{"formula": "the gas-phase oxidative addition RhCp + CH3OH → RhH(CH3O)Cp", "xc": "transition-state theory with Eckart tunneling on r2SCAN-D4//ωB97X-D3(BJ)", "remark": "the same calculation in ωB97M-V missed its lab check on rates; needs a change of spin, so may be far slower; may be far slower at low pressure", "log10 of the high-pressure-limit rate constant (cm³ molecule⁻¹ s⁻¹) for the singlet pathway at 100 °C": -9.8, "log10 of the high-pressure-limit rate constant (cm³ molecule⁻¹ s⁻¹) for the singlet pathway at 200 °C": -10.6, "log10 of the high-pressure-limit rate constant (cm³ molecule⁻¹ s⁻¹) for the singlet pathway at 300 °C": -11.3, "log10 of the high-pressure-limit rate constant (cm³ molecule⁻¹ s⁻¹) for the singlet pathway at 400 °C": -11.7}